Calculated properties

Calculations on a (100) slab of intermetallic FeCo$_{3}$ [P4/mmm] (2 Co termination above FeCo and, on the other side, FeCo termination above 2 Co) with r²SCAN yield an average surface energy of the two slab faces of 2.81 J/m² and an average of the principal surface stresses (mean of both faces, tension positive) of 2.4 N/m.
With r2SCAN with HSE06 band edges, we obtain for the V$_{\mathrm{O}}$ defect in Bi$_{2}$O$_{2}$(SeO$_{4}$) [Ccce] (site 16i at 0.16 0.18 0.41, in equilibrium with the phases into which the crystal would decompose) (remark: further charges may be stable) a formation energy E$_{f}$ of the defect with charge +2 for a Fermi level at the top of the valence band of -2.05 eV and a formation energy E$_{f}$ of the defect with charge 0 for a Fermi level at the top of the valence band of 0.23 eV.
With r2SCAN with HSE06 band edges, we obtain for the V$_{\mathrm{Ti}}$ defect in lanthanum magnesium titanate [P2$_{1}$/c] (remark: further charges may be stable) a photoluminescence linewidth at 300 K for recombination of a conduction-band electron with the defect in charge state -3 of 0.59 eV.
Calculations on a (010) slab of La$_{4}$AsP$_{3}$ [Cmmm] (La$_{2}$AsP termination above La$_{2}$P$_{2}$ and, on the other side, La$_{2}$P$_{2}$ termination above La$_{2}$AsP) with r2SCAN+rVV10 yield an average surface energy of the two slab faces of 0.80 J/m² and an average of the principal surface stresses (mean of both faces, tension positive) of 1.1 N/m.
Calculations on the (100) surface of rock-salt YTe [Fm-3m] (ending in YTe over YTe) with r2SCAN+rVV10 yield an E$_{vac}$ − E$_{F}$ of 3.3 eV.
Calculations on the Cl$_{\mathrm{O}}$ defect in Ga$_{4}$TiO$_{8}$ (gallium titanium oxide) [C2/m] (site 4i at 0.44 0 0.08) with r2SCAN with HSE06 band edges (remark: further charges may be stable) yield a FWHM at 300 K of the luminescence from hole capture by a centre of charge 0 of 0.62 eV.
Calculations on the Mg$_{\mathrm{In}}$ defect in chalcopyrite InGaP$_{2}$ (in the growth that favours it most) with r2SCAN with HSE06 band edges yield a formation energy E$_{f}$ of the defect with charge 0 for a Fermi level at the top of the valence band of 1.20 eV and a formation energy E$_{f}$ of the defect with charge -1 for a Fermi level at the top of the valence band of 1.24 eV.
With r2SCAN with HSE06 band edges, we obtain for the C$_{\mathrm{O}}$ defect in rhodium(III) oxide(II) (site 4c at 0 0.55 0.25, in the growth that favours it most) (remark: further charges may be stable) a defect formation enthalpy with the Fermi energy at midgap of 3.17 eV.
With r2SCAN with HSE06 band edges, we obtain for the H$_{\mathrm{i}}$ defect in Ga$_{3}$Al$_{2}$P$_{3}$S$_{3}$ [Pmm2] a (+/-) transition level above the valence band of 1.80 eV and a (+/-) transition level below the conduction band of 0.87 eV.
Calculations on the (100) surface of Sr3Ge2As4 [P21/c] (ending in Sr (out of SrGe) over half a plane of As, Ge, 2 Sr, Ge (out of SrGe) and As, from the bulk band edges) with r2SCAN+rVV10 yield an E$_{vac}$ − E$_{CBM}$ of 1.1 eV.
Calculations on the V$_{\mathrm{Ga}}$-Be$_{\mathrm{Ga}}$ complex in CuAu-I ordered InGaAs$_{2}$ (an ordered alloy) with r²SCAN (remark: Be_Ga–v_Ga can rearrange into a lower defect) yield a (2-/3-) triple acceptor level above the valence band of 0.38 eV.
With HSE06, we obtain for the (-113) facet of triclinic Ba2ZnB6O12 [P-1] (O termination above O and O, from the bulk band edges) an IP of 7.5 eV.
Calculations on Fe$_{2}$Cl$_{3}$F [C2/m] with r2SCAN+U+rVV10 yield an area-normalized exfoliation energy of 9.2 meV/Å², an exfoliation energy E$_{exf}$ of 31 meV per atom, an exfoliation energy from a more stable stacking of 11.3 meV/Å² and a monolayer E$_{vac}$ − E$_{VBM}$ of 6.95 eV.
Calculations on a (110) slab of Sr$_{2}$CuF$_{6}$ (strontium copper fluoride) [Cmce] (a half layer of F termination above Sr, from the bulk band edges) with HSE06 yield an E$_{vac}$ − E$_{CBM}$ of 2.3 eV.
With r²SCAN, we obtain for a (100) slab of zinc germanium nitride [P2$_{1}$/c] (Zn termination above N, from the bulk band edges) an E$_{vac}$ − E$_{CBM}$ of 3.5 eV.
Calculations on the V$_{\mathrm{Sr}}$ defect in strontium thiocyanate [C2/c] (in equilibrium with the phases into which the crystal would decompose) with r2SCAN with HSE06 band edges (remark: further charges may be stable) yield a defect formation enthalpy with the Fermi energy at midgap of 1.34 eV.
With r2SCAN+rVV10, we obtain for praseodymium oxyiodide [P4/nmm] a layer thickness z$_{max}$ − z$_{min}$ from atomic coordinates of 6.16 Å, a layer strain upon isolation from the bulk of -0.2 %, a bulk layer spacing d of 9.20 Å and a min. interlayer contact length of 4.24 Å.
With r2SCAN with HSE06 band edges, we obtain for the S$_{\mathrm{P}}$ defect in LiBeP (lithium beryllium phosphide) [P4/nmm] a (+/0) donor level above the valence band of 1.75 eV and a (+/0) donor level below the conduction band of 0.02 eV.
With r2SCAN+rVV10, we obtain for an electron trapped by its own lattice distortion in In$_{2}$AlSb$_{3}$ (indium aluminum antimonide) [I$\bar{4}$m2] (remark: no self-trapped carrier was found) a trapping energy E$_{trap}$ of 0.00 eV.
Calculations on a (001) slab of intermetallic MnIr$_{6}$Al$_{5}$ [Cmmm] (a half layer of MnAl$_{2}$ termination above 3 Ir) with r²SCAN yield a displacement of surface manganese atoms away from the middle of the slab of 0.00 Å and a displacement of surface aluminum atoms away from the middle of the slab of -0.24 Å.
Calculations on the (100) surface of YPdGa2Al4 [P4/mmm] (ending in YPdAl2 over Ga2Al2) with r²SCAN yield an E$_{vac}$ − E$_{F}$ of 4.3 eV.
With r²SCAN, we obtain for the (010) surface of Fe2AlB2 [Cmmm] (ending in half a plane of Al over Fe) a mean of the two principal surface stresses (tension positive) of 3.0 N/m.
Calculations on an electron trapped by its own lattice distortion in CaCuN (calcium copper nitride) [P4$_{2}$/mmc] with r²SCAN (remark: no self-trapped carrier was found) yield a trapping energy E$_{trap}$ of 0.00 eV.
With HSE06, we obtain for the Ga$_{\mathrm{Si}}$-Au$_{\mathrm{Si}}$ complex in silicon an association energy (> 0 is attractive) for Au$_{\mathrm{Si}}^{•}$ + Ga$_{\mathrm{Si}}$′ + h⁺ ⇌ (Au$_{\mathrm{Si}}$–Ga$_{\mathrm{Si}}$)$^{•}$ of 1.26 eV, an association energy (> 0 is attractive) for Au$_{\mathrm{Si}}^{•}$ + Ga$_{\mathrm{Si}}$′ ⇌ (Au$_{\mathrm{Si}}$–Ga$_{\mathrm{Si}}$)$^{×}$ of 1.05 eV, an association energy (> 0 is attractive) for Au$_{\mathrm{Si}}^{×}$ + Ga$_{\mathrm{Si}}$′ ⇌ (Au$_{\mathrm{Si}}$–Ga$_{\mathrm{Si}}$)′ of 0.57 eV and an association energy (> 0 is attractive) for Au$_{\mathrm{Si}}$′ + Ga$_{\mathrm{Si}}$′ ⇌ (Au$_{\mathrm{Si}}$–Ga$_{\mathrm{Si}}$)′′ of 0.16 eV.